{"compound": "amorphous InGaZnO4 of low density (4.75 g/cm³)", "system": "Zn atom (bonded to 3 O; 3.89 Å from the defect) at an O vacancy (charge 0; the missing O was bonded to 2 Ga and 1 Zn; nearest metals Ga at 2.1 Å, Ga at 2.4 Å, Zn at 2.6 Å, In at 3.6 Å and In at 3.6 Å)", "method": "HSE06 on r²SCAN geometries", "remark": "such values missed their lab check; a learned potential made the glass", "⁶⁷Zn quadrupolar coupling constant C_Q [MHz]": 49.5}